Computed values

Q: What does DFT-HSE06 give for TiSi2O6 (C2)?
A: The calculated energy gap is 6.10 eV.

Q: What does HSE06+D3(BJ) give for orthorhombic InGaS₂Se (Cmc2₁) (uniaxial strain ∥ [010]: -2.25%, transverse dimensions constant)?
A: The calculated energy gap is 2.39 eV.

Q: What does B3LYP give for trigonal ZrP₂O₆F₂ (P3̄m1) (+3% equibiaxial strain in (0001))?
A: The calculated energy gap is 5.87 eV.

Q: What does DFT-HSE06 give for tetragonal cobalt disilicide (I4/mcm)?
A: The calculated energy gap is 0.00 eV.

Q: What does DFT-HSE06 give for low cristobalite (silicon dioxide) (+3% uniaxial deformation along [001])?
A: The calculated energy gap is 7.34 eV.
Measurements on unstrained SiO2 (phase not stated) find a band gap of 9.0 eV (indirect).

Task: estimate the HSE12 result for tetragonal MgIn₂GeN₄ (I4̄2m) (in the unit cell of MgIn₂SnN₄).
Answer: calculated energy gap 1.92 eV

Q: What does DFT-HSE06 give for monoclinic CaMg₅Se₆ (Cm)?
A: The calculated energy gap is 3.62 eV.

Task: estimate the AM05 result for layered antiperovskite Na₄OI₂.
Answer: calculated energy gap 2.33 eV